At the rev-vdW-DF2 level, CO* elimination from Ir(acac)(CO)$_2$* to Ir(acac)(CO)* on Ir(111) precovered by 23.0 B per nm² (1.61 nm² cell, acac: acetylacetonate) (remark: the layer has a lower arrangement that the search missed; the barrier may be far too high, as the path may not begin at the reactant's lowest pose; the surface itself rearranges; the search may have missed a lower arrangement of the layer) shows an Ir-C separation at the saddle point for the dissociating bond of 2.55 Å, a TS imaginary mode frequency with a frozen slab (absolute value) of 86 cm^-1, a Bader charge on the adsorbate in the transition state (net) of -0.93 e and a ZPE difference between transition state and initial state of -0.06 eV.